Relaxed structures from a DFT study of InAlP2 (P-4m2) with Sn on 12.5% of the In sites (1.4×10²¹ cm⁻³); ordered alloy, periodic array of neutral dopants, at the undoped r2SCAN lattice

They can include metastable forms, forms that only their symmetry keeps from distorting, and reference structures, such as a clean host or a free molecule. Many lattices were held, and may come from another functional.

A doped cell (Al8In7SnP16, net moment 0.6 μB), relaxed in r2SCAN on the undoped crystal's lattice:
{"group": "I-42m", "cell": {"a": 11.36, "c": 11.388}, "sites": [["Al", "16j", 0.001, 0.2508, 0.7488], ["In", "2b", 0, 0, 0.5], ["In", "4c", 0, 0.5, 0], ["In", "8i", 0.2497, 0.2497, 0.4987], ["P", "8i", 0.1254, 0.1254, 0.6359], ["P", "8i", 0.1267, 0.1267, 0.1392], ["P", "16j", 0.1248, 0.3752, 0.3633], ["Sn", "2a", 0, 0, 0]]}
